Calculated properties

Crystal; Symmetry; System; Method; Remark; Result; experiment
TiSiO4; F-43m; -; MACE-MPA-0 (machine-learned potential); -; "longitudinal sound velocity vl (polycrystalline) 8.712 km/s; aggregate shear-wave velocity VS 3.796 km/s; Debye temperature from elastic constants 463.6 K"; -
face-centered cubic Nb; -; -; PBEsol; -; "mass density 8.549 g cm⁻³; nearest-neighbor distance averaged over all atoms 2.944 Å; lattice parameter a 4.164 Å; average nearest-neighbor distance at the 12-coordinate Nb site 2.944 Å"; Nb (bcc, Im-3m): density 8.58 g/cm³
CsTi₂CP; P4mm, no. 99; -; PBEsol; -; formation energy from the elements -0.4 eV/atom; -
ilmenite MgSnO₃; -; -0.75% uniaxial strain parallel to [0001]; rigid-ion Morse (force field); -; atomic volume 11 Å3/atom; -
PbGeSi₂O₈; P3, no. 143; -; revTPSS; -; conduction-band effective mass 0.84 m₀; -
Ti₂SiGe; C2/m, no. 12; under biaxial strain of +1.2% in the (001) plane; PBE; -; "longest Ti bond length in the first coordination shell 3.140 Å; perpendicular strain ε⊥ along the (001) normal -1.087 %"; -
HfSnS₂Se₂; -; sheet, in-plane εxx = εyy = +3%; PET-OMat-S (machine-learned potential); -; "E_strain 15.03 meV per atom; mean in-plane stress (σxx + σyy)/2 (negative in compression) 1.711 N/m"; -
NbS2; P-3m1; at 8 GPa; PET-OMat-S (machine-learned potential); doubtful: it includes the strain energy of another functional's geometry; relative enthalpy ΔH (vs. trigonal-prismatic 2H) 8.04 meV per atom; -
Y₂Sc₅AlN₈; P4/mmm, no. 123; -; r2SCAN; -; atomic volume 12 Å3/atom; -
Sc2S2Se; P-3m1; -; HSE06; -; calculated minimum direct energy gap 2.325 eV; -
CoCu₃; Cmmm, no. 65; uniaxial [100] strain of +3%, laterally clamped; PBE; -; "DOS within ~0.2 eV of EF 0.697 states/eV per atom; mean Fermi speed 3.400 10⁵ m/s; spin polarization around the Fermi energy -50.78 %; largest atomic spin magnetic moment 1.377 μ_B"; -
PtNiGeSi; P2₁/m, no. 11; under biaxial strain of -1.5% in the (100) plane; PBE; -; atomic volume 14 Å3/atom; -
MoTe4Br; P-1; at 4 GPa; r2SCAN+D3(BJ); -; conduction-band effective mass 0.34 m₀; -
Co₃Ni₂Si₁₀; C2/m, no. 12; -1% uniaxial strain parallel to [100]; PBEsol; -; atomic volume 13 Å3/atom; -
PdCo₂Si₃; P4mm, no. 99; -; LDA; -; largest atomic spin magnetic moment 0.164 μ_B; -
InGa₂AlSb₄; Pmm2, no. 25; under biaxial strain of -0.75% in the (100) plane; r2SCAN; -; calculated minimum direct energy gap 0.623 eV; -